First-principles data

CuAu<sub>7</sub> (space group #69) by PBEsol => density 18.25 g/cm³, average nearest-neighbor distance 2.786 Å, lattice constant a 5.722 Å, b lattice parameter 8.070 Å, lattice parameter c 11.37 Å, average nearest-neighbor distance at the 12-coordinate Au site 2.856 Å
Na<sub>3</sub>Sr<sub>3</sub>Sb<sub>2</sub>Bi (space group #189) by SCAN+rVV10 => electron effective mass 0.13 mₑ